{"compound": "a single Cu adatom at a B step (with a triangular microfacet) of Zn(0001)", "method": "r2SCAN+rVV10", "remark": "this method missed its lab check on barriers", "upper-terrace surface diffusion activation energy, hop mechanism [eV]": 0.036, "hopping activation energy along the base of the step [eV]": 0.352, "step-descent barrier by hopping, from the upper step edge [eV]": 0.044, "ΔEES for the hopping mechanism, ETS(descent) − ETS(terrace) [eV]": 0.008, "energy barrier for an adatom at the upper step edge to descend by exchange with a step-edge atom [eV]": 0.026, "ΔEES for the exchange mechanism, ETS(descent) − ETS(terrace) [eV]": -0.010}
{"compound": "reaction Al(CH3CH(CH2)CH3)3* → Al(CH3CH(CH2)CH3)2* + CH3CH(CH2)CH3* on Al/Ni-terminated NiAl(110) precovered with 1.2 iPr-dad per nm²", "system": "1.64 nm² cell, iPr-dad: 1,4-diisopropyl-1,4-diazabutadiene", "method": "harmonic transition-state theory on rev-vdW-DF2", "remark": "this method missed its lab check on clean surfaces' barriers; any barrier to entering the layer is left out; may be too fast, as any rise to the separated fragments isn't counted", "log10(reaction probability per collision from the gas) at 300 °C, site blocking by the layer ignored": -2.9}